* β-MoGe2 [I4/mmm], r2SCAN structure: HSE06 G/A (ballistic) across (001) 0.0770 ×10¹⁵ S/m², G/A (ballistic) across (100) 0.0819 ×10¹⁵ S/m², G/A (ballistic) across (110) 0.0843 ×10¹⁵ S/m², G/A (ballistic) across (101) 0.0902 ×10¹⁵ S/m², G/A (ballistic) across (111) 0.0883 ×10¹⁵ S/m²
* mitrofanovite Pt₃Te₄, cell and coordinates from the r²SCAN meta-GGA: r2SCAN (remark: without dispersion, so weakly bound layers or chains may lie too far apart) G/A (ballistic) across (0001) 0.233 ×10¹⁵ S/m², G/A (ballistic) across (101̄0) 0.406 ×10¹⁵ S/m², G/A (ballistic) across (112̄0) 0.400 ×10¹⁵ S/m², G/A (ballistic) across (101̄1) 0.407 ×10¹⁵ S/m²
* orthorhombic Re₃B [Cmcm]: HSE06 (remark: not checked against measurements; the lattice has imaginary phonons at 295 K in one or more functionals) G/A (ballistic) across (111) 0.899 ×10¹⁵ S/m², direction-averaged specific Sharvin conductance 0.793 ×10¹⁵ S/m²
* tetragonal YC2 [I4/mmm]: TASK (remark: not checked against measurements) G/A (ballistic) across (001) 0.824 ×10¹⁵ S/m², G/A (ballistic) across (100) 0.619 ×10¹⁵ S/m², G/A (ballistic) across (110) 0.565 ×10¹⁵ S/m², G/A (ballistic) across (101) 0.680 ×10¹⁵ S/m², G/A (ballistic) across (111) 0.614 ×10¹⁵ S/m², direction-averaged specific Sharvin conductance 0.679 ×10¹⁵ S/m²
* Sc3OsC4 [Immm], r2SCAN structure, axes a < b < c: PBEsol G/A (ballistic) across (001) 0.204 ×10¹⁵ S/m², G/A (ballistic) across (100) 0.322 ×10¹⁵ S/m², G/A (ballistic) across (010) 0.665 ×10¹⁵ S/m², G/A (ballistic) across (110) 0.480 ×10¹⁵ S/m², G/A (ballistic) across (101) 0.321 ×10¹⁵ S/m², G/A (ballistic) across (011) 0.631 ×10¹⁵ S/m²
* B20 PtAl [P213]: LAK (remark: not checked against measurements) G/A (ballistic) across (001) 0.191 ×10¹⁵ S/m², G/A (ballistic) across (110) 0.185 ×10¹⁵ S/m², G/A (ballistic) across (111) 0.190 ×10¹⁵ S/m², direction-averaged specific Sharvin conductance 0.188 ×10¹⁵ S/m²
* B20 CoSi [P213], r2SCAN structure: HSE06 (remark: its Fermi surface is small, so slight doping could change this greatly) G/A (ballistic) across (001) 0.0233 ×10¹⁵ S/m², G/A (ballistic) across (110) 0.0232 ×10¹⁵ S/m², G/A (ballistic) across (111) 0.0234 ×10¹⁵ S/m²
* orthorhombic LuPtAl [Pnma], at the r2SCAN equilibrium geometry, lattice constants ordered b < a < c: PBEsol G/A (ballistic) across (001) 0.309 ×10¹⁵ S/m², G/A (ballistic) across (100) 0.425 ×10¹⁵ S/m², G/A (ballistic) across (010) 0.441 ×10¹⁵ S/m², G/A (ballistic) across (110) 0.451 ×10¹⁵ S/m², G/A (ballistic) across (101) 0.406 ×10¹⁵ S/m², G/A (ballistic) across (011) 0.420 ×10¹⁵ S/m²